Simulation summary

YMgIr2CuZn (Cm) by DFT-r2SCAN → net spin moment 0.00 μB per atom
V3O4 (I4_1md) by r2SCAN+U → net spin moment 0.00 μB per atom
NiIn2GeO6 (P1) by r2SCAN+U (remark: the magnetic order is undecided) → net spin moment 0.10 μB per atom
BiNi3O6 (Pc) by r2SCAN+U+rVV10 (remark: the magnetic order is undecided) → net spin moment 0.10 μB per atom
Zr3Nb2Ge3 (P63/mcm) by DFT-r2SCAN → net spin moment 0.00 μB per atom
Cd2AsI (I-42d) by r2SCAN+rVV10 → net spin moment 0.00 μB per atom
V3Mn4Ga (Im-3m) by DFT-r2SCAN → net spin moment 0.50 μB per atom
Hf2O3Se (Pnma) by r2SCAN+rVV10 → net spin moment 0.00 μB per atom
V6ZnSn (I4_1/amd) by DFT-r2SCAN → net spin moment 0.00 μB per atom
Pd2CoSb (I4/mmm) by DFT-r2SCAN → net spin moment 0.00 μB per atom
Ag3InGeO5 (P-1) by DFT-r2SCAN → net spin moment 0.00 μB per atom
TiTe (P6_3/mmc) by r2SCAN+rVV10 → net spin moment 0.00 μB per atom